DFT results

Ru₂NaK₃O₈ (space group C2/c) was studied in DFT (r2SCAN), where its mass that the first step gives off as O2 equals 1.1 %.

Ni3(AsO4)2 (space group R-3m) was studied in r2SCAN+U, where its mass that the first step gives off as O2 equals 4.0 %.